Simulation summary

| Compound | Symmetry | Case | Functional | Remark | Result | lab value |
|---|---|---|---|---|---|---|
| Ga2SeS | R3m, #160 | two-dimensional crystal, 1 layer | PBEsol+D3(BJ) | - | calculated min. direct gap 2.245 eV | - |
| Mo3B2 (100) | P4/mbm, #127 | 6.0 Å film | MACE-MPA-0 (machine-learned potential) | - | surface energy 3.0 J m⁻² | - |
| CaAlAs | P3m1 | (11-20) surface, 5.9 Å film | DFT-r2SCAN | - | electron affinity 3.6 eV | - |
| Ag (111) | - | 11.7 Å film | DFT-PBE | - | work function 4.5 eV | work function = 4.6 eV (single crystal, (111) face, UPS secondary electron cutoff) |
| HfZrO4 | C2/m | neutral Zr vacancy, 36-atom cell | DFT-PBEsol | - | calculated largest energy gap near the Fermi level 3.467 eV; calculated E_gap (HOMO-LUMO) 0.000 eV | - |
| TaNb5CN2 | Cm, #8 | - | DFT-r2SCAN | - | density 9.287 g/cc; mean distance to the closest neighbouring atom 2.165 Å; a-axis length 5.344 Å; lattice parameter b 9.236 Å; cell parameter along the c axis 4.966 Å; conventional-cell β 90.09 deg | - |
| SrIn2Al2 | Imm2, #44 | - | DFT-PBE | - | ΔH_f -0.2 eV atom⁻¹ | - |
| Bi3AlO6 | R3 | Sn substituting for Bi (site 3 of 3), 1 in 9 | DFT-PBE | - | a-axis length 5.798 Å; cell parameter along the c axis 14.62 Å; mean dopant–neighbour distance over the 6 closest atoms 2.129 Å; relative change in volume per atom -3.022 % | - |
| Li6ZnO4 | P42/nmc, #137 | - | revPBE+D3(BJ) | - | calculated largest energy gap near the Fermi level 3.704 eV; calculated E_gap (HOMO-LUMO) 3.704 eV | - |
| Hf3TaNb2N6 | P3m1, #156 | neutral Nb vacancy (site 2 of 2), 48-atom cell | DFT-r2SCAN | - | DOS within ~0.4 eV of E_F 0.318 states/eV per atom | - |
| RuIrZnSn | P4mm, #99 | - | DFT-PBEsol | without LO-TO splitting | ω_max(Γ) 224 cm⁻¹ | - |
| Ge2NBr | Pmn21, #31 | two-dimensional crystal, 1 layer | optB88-vdW | - | E_vac − E_VBM 5.6 eV | - |